r2SCAN gives the Co-Pt compound CoPt<sub>2</sub> in P6<sub>3</sub>/mmc a rigidity modulus of 90 GPa and a Young's modulus E of 240 GPa. r2SCAN+rVV10 gives cubic perovskite RbNbO<sub>3</sub> a bulk modulus of 196 GPa. r2SCAN predicts that a (110)-oriented surface of Y-Au compound YAu<sub>2</sub> in I4/mmm (slab: large) has a r²SCAN ΔE<sub>ads</sub>(H) of -0.13 eV, a r²SCAN ΔE<sub>ads</sub>(S) of -1.57 eV and a r²SCAN adsorption energy difference ΔE_H* − ΔE_S* of 1.45 eV. r2SCAN predicts that Zr4Fe7Si in Pnnm has a net magnetization of 1.0 μ_B/atom. r2SCAN gives potassium gallium tungsten telluride (KGaW<sub>6</sub>Te<sub>6</sub>) in P-6 a ΔH<sub>f</sub> of -0.2 eV/atom. r2SCAN gives the hydrogen interstitial (H<sub>i</sub>) in titanium tantalum carbide (TiTaC<sub>2</sub>) in R-3m (remark: in a cell of 12 atoms) a binding energy of a single interstitial H atom of -1.32 eV and an excess volume of the cell with one added H atom over the pristine cell of 2.9 Å^3. HSE06 predicts that CsCaPO<sub>4</sub> in I-4 has a calculated bandgap of 5.9 eV. r2SCAN gives Zr<sub>2</sub>NF<sub>2</sub> in P-3m1 a net magnetization of 0.0 μ_B/atom. r2SCAN predicts that strontium tantalum oxide (Sr<sub>2</sub>Ta<sub>2</sub>O<sub>7</sub>) in Cmcm has a rigidity modulus of 77 GPa and a Young's modulus E of 195 GPa. r2SCAN predicts that BaAc9Ge2Se8 in P4/nmm has an atomic volume of 33 Å³ per atom. r2SCAN gives the (001) surface of RbPb26Se26F in Cm an E<sub>surf</sub> of 0.2 J/m2. HSE06 gives K3Na9BiNb3O16 in R3m a calculated bandgap of 4.0 eV.